Computed values

crystal; space group; case; theory; remark; formation energy [eV per atom]
Sc₄Sb₄SeS₃; I4mm; -; PET-OMAD-S (machine-learned potential); -; -1.1
SrNiSnPb₂; I4mm; -; r2SCAN+rVV10; doubtful: it includes the strain energy of another functional's geometry; -0.4
La₂Pd₆In; P3̄m1; -; HSE06; doubtful: it includes the strain energy of another functional's geometry; -0.9
Be₂ZnCd₂SSe₄; Cm; -; r2SCAN; -; -0.8
Sc2RhGeSi; C2/m; -; r2SCAN+SOC; doubtful: it includes the strain energy of another functional's geometry; -1.1
NbWSnS₆; Cm; freestanding sheet, 1-layer; PET-MAD-S 1.6 (machine-learned potential); doubtful: it includes the strain energy of another functional's geometry; -0.7
La2NiPtPd4B; I4mm; -; MACE-MPA-0 (machine-learned potential); -; -0.7
Tl₄CdHgSe₄; P2/m; -; r2SCAN; -; -0.4
Ti3CuAl2; P2/m; -; rev-vdW-DF2; doubtful: it includes the strain energy of another functional's geometry; -0.3
CsThS₂F; P2₁/m; -; SOGGA; -; -2.3
Sc₂S; P4/nmm; -; LDA; doubtful: it includes the strain energy of another functional's geometry; -1.4
Sr3Mg3Sn2O; P1; -; r2SCAN; -; -0.9
KPdH; Cmcm; -; r2SCAN+SOC; doubtful: it includes the strain energy of another functional's geometry; -0.3
HfPt₃Se₈; C2/m; -; r2SCAN+D3(BJ); -; -0.7
ZrMoSi; Pnma; -; r2SCAN; -; -0.8
Ag₃Cu₂; P4/mmm; -; PET-OMat-S (machine-learned potential); -; 0.1
Ti₂Rh₈ZnIn₃Ga₂; I4/mmm; -; PBEsol; -; -0.6
Mg₂Rh; Cmcm; -; WC; doubtful: it includes the strain energy of another functional's geometry; -0.4
MnPt₄CoNi₃; Imm2; -; PBEsol; -; -0.1
Sc2Mn3Ge; P63/mmc; -; r2SCAN; doubtful: it includes the strain energy of another functional's geometry; -0.1
ScZr2NbC4; Imma; -; PBEsol; -; -0.8
CaMg₃C₆; Pm; -; r2SCAN; -; -0.1
ordered Ta₀.₅Nb₀.₅W₃; Imm2; -; SevenNet-l3i5 (machine-learned potential); -; -0.1
BaAu₃TlIn₂; Pm; -; r2SCAN; -; -0.5
Ag2SiTe3; Cc; -; HSE06; -; -0.2
Ca₄Zn₂N₂BiSb; I4/mmm; -; HSE06; doubtful: it includes the strain energy of another functional's geometry; -0.7
Cs₂TlMnCl₆; Fm3̄m; -; r2SCAN; -; -1.8
TiV₂Ta₃Ge₃; Amm2; -; MACE-MPA-0 (machine-learned potential); -; -0.4
Nb₂O₂F₃; C2/c; -; SOGGA; doubtful: it includes the strain energy of another functional's geometry; -2.8
Ge2BiGaTe5; R3m; -; rVV10; -; -0.1
Ca₃RuFe₂O₉; P3̄m1; -; PBEsol; -; -2.0
BaCu₂InSe₂S₂; Fmm2; -; PBEsol; -; -0.7